Within HSE06+D3(BJ), the O interstitial near the amorphous HfO<sub>2</sub>/monolayer WS<sub>2</sub> interface (0.3 Å into the monolayer WS2 from interface 1, bonded to 3 Hf at charge +1, bonded to 3 Hf at charge -2) (remark: one site in one model; one charge is only metastable; the glass itself may hold the carrier; includes a wider rearrangement of the stack; the defect moves or rebonds away from this site; not converged with the cell's size; its depth differs with its charge; this method missed its lab check; includes rebonding) is found to have a vertical charge transition level (+1 → 0, at the charge-+1 geometry) above the valence band edge of monolayer WS<sub>2</sub> of 1.74 eV, an ionic relaxation energy in charge state 0 after a vertical transition from charge state +1 of 2.70 eV and a mass-weighted structural difference between the equilibrium geometries in charge states +1 and 0 of 29.0 amu^½ Å.